Computed values

Calculations on Ti4MoNi3 (Im-3m, no. 229) (pair: Mo Ni) with a learned potential yield an energy cost of the most favorable two-atom site exchange from a machine learning interatomic potential, in cells relaxed by that potential and not by DFT of 0.15 eV and a machine-learned potential energy difference, lowest competing ordering minus the given structure, in cells relaxed by that potential and not by DFT (smallest cells, or any size if clearly below that structure) of -8 meV atom⁻¹.